Simulation summary

- Rb2TiWN4 [I-4], under biaxial strain of +2% in the (001) plane: r2SCAN hole mass (harmonic mean over directions) 0.720 m_e, energy relative to the unstrained cell 4.329 meV/atom, mean in-plane stress, positive in tension 1.815 GPa
- C4H10S [P1]: optB88-vdW hole mass (harmonic mean over directions) 4.258 m_e
- C12H10Cl2HgN2O4 [P-1]: rVV10 (remark: doubtful) hole mass (harmonic mean over directions) 2.327 m_e
- Mg2Pb5S5Se2 [Cm], -1% uniaxial strain along [010]: r2SCAN hole mass (harmonic mean over directions) 0.284 m_e, energy relative to the unstrained cell 0.553 meV/atom, uniaxial stress, positive in tension -0.679 GPa